Computed values

| Formula | System | Method | Remark | Apparent activation energy relative to the separated reactants [eV] | E_TS − E_IS, with the adsorbed state as initial state (IS) [eV] |
|---|---|---|---|---|---|
| clean Ru(0001) surface | reaction [C6H17N2Si]* + Hf(MeCp)2Me(OMe) → Me* + [C6H17N2Si]Hf(MeCp)2(OMe)* (Hf(MeCp)2Me(OMe) = methoxo(methyl)bis(methylcyclopentadienyl)hafnium) at a full inhibitor layer of bis(dimethylamino)dimethylsilane (bound by SiMe2(NMe2)2 → SiC6H17N2* + ½ H2; 1.9 per nm²), A = 1.57 nm² per cell | r²SCAN+rVV10 | not checked against measurements; an unconfirmed saddle | 1.16 | 1.98 |
| dehydrated a-SiO₂ (1.4 free OH nm⁻², strained and exposed Si) | reaction [C6H6N]* + Ru(tmm)(CO)3 → [C6H6N]Ru(tmm)(CO)2* + CO (Ru(tmm)(CO)3 = tricarbonyl(trimethylenemethane)ruthenium) at a full inhibitor layer of aniline (bound by aniline → C6H6N* + H*; 1.4 per nm²), less one molecule per cell,, A = 1.45 nm² per cell | r²SCAN+rVV10 | not checked against measurements; an unconfirmed saddle; one patch of a glass that a learned potential made; the slab has a lower form | 1.43 | 2.10 |